DFT results

Formula  Space group  Case  experiment  Theory  Remark  Result
GaAl2P3  P3m1  -1.6% uniaxial strain along [0001]  -  HSE06 hybrid DFT  -  calculated direct gap Eg,dir 2.782 eV
CeNI  -  sheet  -  DFT (PBEsol)  -  electron affinity 4.72 eV
MoSi2  Cmcm  on the lattice of TiSi2  -  r2SCAN meta-GGA  -  calculated band gap 0.00 eV
tetragonal Hf2FePtSb2  I-42d, no. 122  -1.2% biaxial strain in the (001) plane  -  HSE06 hybrid DFT  -  out-of-plane strain ε⊥ for the (001) orientation 0.916 %
tetragonal MgHgGe2P4  I-4, no. 82  -  -  PET-OMAD-S (machine-learned potential)  -  mean atomic volume 21.9 Å³ per atom
rhodochrosite (MnCO3)  -  -  ordered moment 5 μB (calcite, for Mn)  LDA+U  -  highest spin magnetic moment among all atomic sites 4.506 Bohr magnetons
rhombohedral MgLa2Te4  R-3m, no. 166  -  -  r²SCAN+D3(BJ)  -  C13 14.21 GPa; C33 37.77 GPa; C44 8.01 GPa; Poisson's ratio (Voigt–Reuss–Hill average) 0.297
tetragonal Ru8Ga  I4/mmm, no. 139  -  -  PET-OMat-S (machine-learned potential)  -  mean atomic volume 14.0 Å³ per atom
tetragonal CrCo8  I4/mmm, no. 139  -  -  DFT (PBEsol)  doubtful  electronic density of states near the Fermi level (within about 0.2 eV) 1.262 states/eV per atom; spin polarization ratio near the Fermi energy -54.63 %; highest spin magnetic moment among all atomic sites 1.662 Bohr magnetons
cubic K2CaPbBr6  Fm-3m, no. 225  -  -  HSE06 hybrid DFT  -  electron band mass 0.43 m_0
rhombohedral TcF6  R-3, no. 148  at 1 GPa  -  r²SCAN+D3(BJ)  -  mean atomic volume 12.7 Å³ per atom
tetragonal TiMoRu2  P4/mmm, no. 123  -1.6% biaxial strain in the (100) plane  -  AM05  -  mean carrier speed at the Fermi energy 4.098 10⁵ m/s
orthorhombic CoGe2  Cmce, no. 64  +3% biaxial strain in the (100) plane  -  MACE-MPA-0 (machine-learned potential)  -  mean atomic volume 15.1 Å³ per atom
tetragonal Ir8Li3HgGe4  I4/mmm, no. 139  -  -  r2SCAN meta-GGA  -  mean atomic volume 13.9 Å³ per atom
monoclinic In4GaSb2As3  Cm, no. 8  -  -  PET-OMAD-S (machine-learned potential)  -  ΔHf -0.15 eV/atom
orthorhombic Ta6MoW4Rh  Imm2, no. 44  -  -  DFT (PBEsol)  -  mean atomic volume 16.3 Å³ per atom
LaAuO2  Pnnm  +0.5% biaxial strain in the (010) plane  -  r2SCAN meta-GGA  -  electron band mass 0.43 m_0
cubic Cd3SnO  Pm-3m, no. 221  -  -  DFT (PBEsol)  -  ρ 7.878 g/cm3; lattice parameter along the a axis 4.634 Å; average Cd-site bond length (2 nearest neighbors) 2.317 Å
Mg3Hg3Se2Te4  P3m1  -  -  HSE06 hybrid DFT  -  ΔHf -0.74 eV/atom
TaRh2Co  Ama2  -  -  HSE12  doubtful: the cells may be in different spin or electronic states, so their differences needn't come from the stated change  mean atomic volume 13.4 Å³ per atom
BaYPdNiO5  P4mm  -  -  DFT (PBEsol)  -  mean atomic volume 12.7 Å³ per atom
trigonal WMo2S2Se2Te2  P3m1, no. 156  -1% biaxial strain in the (0001) plane  -  rVV10  -  energy relative to the unstrained structure 2.947 meV per atom; ⟨σ∥⟩ (tension positive) -1.996 GPa
monoclinic SrWO4  P2/c, no. 13  +3% uniaxial strain along [001]  -  r2SCAN meta-GGA  -  hole effective mass (harmonic mean over directions) 1.993 m_0
L10 NiFe  P4/mmm, no. 123  +3.38% shear strain between [001] and [100]  -  r2SCAN meta-GGA  -  calculated band gap 0.00 eV
Ba2CuInO3S  P4/nmm  -  -  r2SCAN meta-GGA  -  optical absorption threshold at 10 per micron 2.943 eV; reflectivity at 589 nm 17.52 %; index of refraction at 589 nm 2.429; absorption index k at 589 nm 0.148; index of refraction at 193 nm 2.552; absorption index k at 193 nm 1.020
hexagonal LuIrAl  P-62m, no. 189  -2.4% biaxial strain in the (0001) plane  -  r²SCAN+SOC  -  mean atomic volume 18.0 Å³ per atom
Cu2ZnGeTe4  I-4  at 6 GPa  -  PET-OMAD-S (machine-learned potential)  -  mean atomic volume 24.5 Å³ per atom
In3Al3P4As2  P3m1  -  -  DFT (PBEsol)  -  ΔHf -0.33 eV/atom
orthorhombic C4H11NO2Te  Pmn21, no. 31  -  -  r²SCAN+D3(BJ)  -  lowest Γ-point phonon frequency excluding acoustic modes (imaginary reported as negative) 28.90 cm-1
rhombohedral Mg2HfGeO6  R3, no. 146  +2.4% uniaxial strain along [0001]  -  SCAN  -  electron band mass 0.47 m_0
rhombohedral Ag3HfF7  R3m, no. 160  -  -  BEEF-vdW  doubtful: it includes the strain energy of another functional's geometry  ΔHf -2.38 eV/atom
rhombohedral Cd3MgS2Te2  R3m, no. 160  -  -  MACE-MPA-0 (machine-learned potential)  -  shear modulus (VRH average) 14.36 GPa; Young's modulus E in the Hill approximation 38.59 GPa; C11 63.89 GPa; C12 30.19 GPa; C13 27.70 GPa; C33 72.41 GPa